DFT results

V(OH)3 in Cc by r²SCAN+U+rVV10 → highest magnetic moment on any atom 1.56 Bohr magnetons, magnetic polarization J 0.45 T, lowest energy among non-FM spin configurations, referenced to FM 6 meV per magnetic atom
BaLa4PtSi4 in Cmcm by r²SCAN → highest magnetic moment on any atom 0.17 Bohr magnetons, magnetic polarization J 0.00 T, absolute DOS spin polarization at E_F 0.0 %, lowest energy among non-FM spin configurations, referenced to FM -8 meV per magnetic atom
Mn(NH2)2 in C2/m, monoclinic by r²SCAN → highest magnetic moment on any atom 3.79 Bohr magnetons, magnetic polarization J 0.00 T, lowest energy among non-FM spin configurations, referenced to FM -262 meV per magnetic atom
ZnFeScO4 in R3m, rhombohedral by r²SCAN+U+rVV10 → highest magnetic moment on any atom 3.79 Bohr magnetons, magnetic polarization J 0.00 T, lowest energy among non-FM spin configurations, referenced to FM -227 meV per magnetic atom
Mo3S4 in P63/m, hexagonal by r²SCAN → highest magnetic moment on any atom 0.31 Bohr magnetons, magnetic polarization J 0.10 T, absolute DOS spin polarization at E_F 48 %, lowest energy among non-FM spin configurations, referenced to FM 8 meV per magnetic atom
KNiO2 in C2/c, monoclinic by r²SCAN+U → highest magnetic moment on any atom 0.81 Bohr magnetons, magnetic polarization J 0.00 T, lowest energy among non-FM spin configurations, referenced to FM -1 meV per magnetic atom
Li3Fe2O5 in C2/m, monoclinic by r²SCAN+U → highest magnetic moment on any atom 3.66 Bohr magnetons, magnetic polarization J 0.00 T, lowest energy among non-FM spin configurations, referenced to FM -96 meV per magnetic atom
Ba2AlRuO6 in P4/mmm, tetragonal by r²SCAN → highest magnetic moment on any atom 1.38 Bohr magnetons, magnetic polarization J 0.00 T, lowest energy among non-FM spin configurations, referenced to FM -132 meV per magnetic atom